Fe4Pt3Mn intermetallic (No. 47) by r2SCAN -> DOS within ~0.2 eV of EF 0.564 states/eV per atom, spin polarization around the Fermi energy -48.45 %, Voigt–Reuss–Hill shear modulus 60.81 GPa, E_VRH 164.5 GPa, max. atomic spin moment ms 3.883 μ_B, ν (Hill average) 0.352
Hf3SSeTe4 (No. 156), ε_biax = +1.6% in the (0001) plane, all other strains zero by r2SCAN+D3(BJ) -> DOS within ~0.2 eV of EF 0.111 states/eV per atom, ΔE vs. the undeformed cell 5.232 meV atom⁻¹, half-trace of the in-plane stress tensor (compression negative) 1.881 GPa
dinickel germanide (No. 189) by PBEsol -> DOS within ~0.2 eV of EF 0.353 states/eV per atom
PtAg2CuAl4 intermetallic (No. 156) by r2SCAN-L -> DOS within ~0.2 eV of EF 0.184 states/eV per atom
BaSrIn2P2 (barium strontium indium phosphide) (No. 164), at the lattice parameters of BaSrAg2P2 by r2SCAN -> DOS within ~0.2 eV of EF 0.165 states/eV per atom
BaCeGe2 (Cmcm) by HSE12s -> DOS within ~0.2 eV of EF 0.433 states/eV per atom, spin polarization around the Fermi energy 37.56 %, max. atomic spin moment ms 1.067 μ_B
ZrMoSi (zirconium molybdenum silicide) (No. 189) by r2SCAN+rVV10 -> DOS within ~0.2 eV of EF 1.031 states/eV per atom, relative energy E_rel (reference: Pnma structure) 94.29 meV atom⁻¹
Ca3HgO (calcium mercury oxide) (No. 221), at the lattice parameters of Ca3ZnO by PBEsol -> DOS within ~0.2 eV of EF 0.643 states/eV per atom, elastic tensor component C44 44.66 GPa
In3Se (indium selenide) (No. 44) by PBEsol+SOC -> DOS within ~0.2 eV of EF 0.335 states/eV per atom, Fermi velocity averaged over the Fermi surface 8.613 10⁵ m/s
Ag2CuAl intermetallic (No. 123) by HSE06 (remark: doubtful: it relaxed to a cell whose proportions differ from the given one's by over 8%) -> DOS within ~0.2 eV of EF 0.228 states/eV per atom, Fermi velocity averaged over the Fermi surface 13.24 10⁵ m/s, elastic tensor component C11 145.9 GPa, elastic tensor component C12 63.96 GPa, elastic tensor component C13 110.1 GPa, elastic tensor component C33 100.5 GPa
Sc5FeAg4 (P4/mmm) by WC -> DOS within ~0.2 eV of EF 0.881 states/eV per atom
Co5Ni3 (Cmmm), +2.25% uniaxial strain along [100], other dimensions held by r2SCAN -> DOS within ~0.2 eV of EF 0.880 states/eV per atom, spin polarization around the Fermi energy -69.75 %, max. atomic spin moment ms 1.950 μ_B, tension-positive uniaxial stress 5.377 GPa